DFT results

With TPSS, we obtain for orthorhombic ordered Ge0.25Si0.75O2 (Cmmm, #65) (under biaxial strain of +1.6% in the (001) plane, other dimensions fixed) a mean electron mass of 0.38 m_e. With PBEsol, we obtain for trigonal ordered MgS0.25Se0.25Te0.5 (P3m1, #156) a mean electron mass of 0.21 m_e. Calculations on In4Ga4S3Se5 (P3m1) (+2.25% shear strain between [1-100] and [0001]) with PBE+D3(BJ) yield a mean electron mass of 0.12 m_e. Calculations on trigonal GeBi3SbTe7 (P3m1, #156) (ε = +2.4% along [11-20], all other strain components zero) with LDA (remark: doubtful: the gap is so narrow that the bands may be inverted) yield a mean electron mass of 0.10 m_e. With PBE, we obtain for monoclinic ZnSnO3 (C2/m, #12) a mean electron mass of 0.17 m_e. With PBE, we obtain for orthorhombic CaCdAsI (Pmm2, #25) (under 1 GPa pressure) a mean electron mass of 0.22 m_e. Calculations on ZnGe2HfO5 (P3m1) with rVV10 (remark: doubtful: the gap is so narrow that the bands may be inverted) yield a mean electron mass of 0.60 m_e. Calculations on AlB3N2As2 (Pmm2) with PBEsol yield a mean electron mass of 0.46 m_e. With RPBE, we obtain for monoclinic BaB2S4 (Cc, #9) a mean electron mass of 1.23 m_e. With PBE+D3, we obtain for trigonal ordered Hg0.25Zn0.75Se (P3m1, #156) (remark: doubtful: the gap is so narrow that the bands may be inverted) a mean electron mass of 0.05 m_e. With PBE, we obtain for nitratine (NaNO3) (R-3c) (+1% uniaxial strain along [11-20], other dimensions held) a mean electron mass of 2.42 m_e. With PBE, we obtain for Sr2HfSnO6 (P4/mbm) a mean electron mass of 0.36 m_e. Calculations on tetragonal RbCuTiN2 (P-4m2, #115) with PBE yield a mean electron mass of 0.42 m_e. With revPBE, we obtain for zinc-blende BP (F-43m) a mean electron mass of 0.32 m_e. In experiments on it, the electron mass is 0.67 m_e (zincblende, 300 K). With r2SCAN, we obtain for monoclinic SiGeP2O (P2_1, #4) (under biaxial strain of +1.5% in the (010) plane, other dimensions fixed) a mean electron mass of 0.46 m_e. With LDA, we obtain for monoclinic ordered Ga0.4Al0.6P0.6As0.4 (Cm, #8) (remark: doubtful) a mean electron mass of 0.34 m_e. Calculations on tetragonal CaPbTi2O6 (I4mm, #107) with PBE (remark: doubtful) yield a mean electron mass of 0.92 m_e. Calculations on rhombohedral ordered Mg0.5Hg0.5S (R3m, #160) with LDA yield a mean electron mass of 0.09 m_e. With PBEsol, we obtain for rhombohedral ScZnInO4 (R3m, #160) a mean electron mass of 0.31 m_e. With PBE, we obtain for rhombohedral ordered K0.5Na0.5NbO3 (R3m, #160) ([0001], [1-100] shear strain component = +2.4%) a mean electron mass of 0.70 m_e. With PBE, we obtain for ZrGeSiN4 (Pm) a mean electron mass of 0.63 m_e. Calculations on tetragonal ordered PbHf0.5Ti0.5O3 (P4/mmm, #123) with PBEsol (remark: doubtful) yield a mean electron mass of 0.75 m_e. With r2SCAN, we obtain for monoclinic ordered MgSn0.5Si0.5N2 (C2, #5) a mean electron mass of 0.28 m_e. Calculations on monoclinic Sc2In3AlN6 (Cm, #8) with PBE yield a mean electron mass of 0.16 m_e. With r2SCAN, we obtain for Ga5AlSb6 (P3m1) (at 1.5 GPa) a mean electron mass of 0.05 m_e. With PBEsol, we obtain for Al2PAs (P-4m2) a mean electron mass of 0.29 m_e. With PBEsol+U, we obtain for tetragonal LaAgTi2O6 (P4/mmm, #123) (remark: doubtful) a mean electron mass of 0.69 m_e. With LAK, we obtain for orthorhombic SnO (Pmn2_1, #31) (ε_biax = -1% in the (010) plane) a mean electron mass of 0.34 m_e. Calculations on tetragonal BaCuSeF (P4/nmm, #129) with r2SCAN+D3(BJ) yield a mean electron mass of 0.42 m_e. With PBE+D3(BJ), we obtain for hexagonal ordered W0.75Mo0.25S2 (P-6m2, #187) a mean electron mass of 0.56 m_e. Calculations on rock-salt BaO (under 2 GPa pressure) with revTPSS yield a mean electron mass of 0.46 m_e. Experiment gives BaO (phase not stated) at ambient pressure an electron mass of 0.86 m_e (500 to 700 K, polaron, Hall mobility). Calculations on orthorhombic Tl2Au2SnS4 (Ibam, #72) with PBE yield a mean electron mass of 0.44 m_e.